Task: estimate the PBEsol result for GeSiP2O (Cc).
Answer: avg. NN distance at the P site (3 neighbors) 2.289 Å

Task: estimate the PBEsol result for SiGe5P8 (Pm).
Answer: avg. NN distance at the P site (3 neighbors) 2.334 Å